Within r2SCAN+rVV10, CHF3 on fluorinated bixbyite Y2O3(111) (3.1 bridging F/nm²) (molecular adsorbate, areal density 0.52 nm⁻²) is found to have a shortest adsorbate–surface F–Y distance of 2.61 Å, a largest adsorption-induced change in C-F bond length of 0.025 Å and a largest adsorption-induced change in C-H bond length of -0.002 Å.